DFT results

DFT-r2SCAN predicts that LaMgSi₂ in Cmmm, no. 65 has a density of 4.20 g/cm³, an energy above competing phases of -31 meV/atom, a cohesive energy of 4.37 eV/atom and a states at Fermi level of 0.21 per eV per atom. DFT-r2SCAN gives SrAu₅Al₂As in Pmn2₁, no. 31 an energy of formation of -0.5 eV/atom. DFT-r2SCAN predicts that MgSnN₂ in I4̄2d, no. 122 has a net moment of 0.0 μB/atom. DFT-r2SCAN predicts that Sc₂NiPt₂Si₂ in Pbam, no. 55 has a density of 9.27 g/cm³, an energy above competing phases of -44 meV/atom, a cohesive energy of 5.96 eV/atom and a states at Fermi level of 0.29 per eV per atom.